Calculated properties

Al₆CoLa [No. 123], Ga-for-Al substitution (5-fold site), 1 in 24 | r2SCAN meta-GGA | substitution energy E_sub: -0.57 eV
3R-silver indium oxide, As-for-In substitution, 1 in 7 | HSE06 hybrid DFT (remark: doubtful: it includes the strain energy of another functional's geometry) | substitution energy E_sub: 2.53 eV
Ca2LaAlN [P4/mmm], neutral Ca vacancy, 30-atom cell, from the pure elements | GGA-PBEsol | formation energy E_f: 2.40 eV
Ti3C2Si [P63/mmc], Na substituting for Si, 1 in 8 | r2SCAN+D3(BJ) | electronic density of states near the Fermi level (within about 0.4 eV): 0.355 states/eV per atom